Formula & System & Functional & Remark & Result \\
\hline
In_Hf near the a-HfO2/a-InGa3Zn2O8 interface & a-HfO2 side, 1.4 Å from interface 2, site with 6 O nearest neighbors & r²SCAN & one site in one model; a metastable level in HSE06; the glass itself may hold the carrier; the same calculation in HSE06 missed its lab check & ε(0/-1) − E_VBM, a-InGa3Zn2O8 0.19 eV \\
interstitial oxygen near the interface between amorphous Al2O3 and the underlying amorphous InGa3Zn2O8 & within amorphous InGa3Zn2O8, 0.2 Å off interface 1, attached to 1 O in charge state q = +2, to 2 Ga and 2 Zn in charge state q = -2 & TASK & one site in one model; the glass itself may hold the carrier; includes a wider rearrangement of the stack; the same calculation in HSE06 missed its lab check & ε(+2/+1) − E_VBM, a-InGa3Zn2O8 0.34 eV \\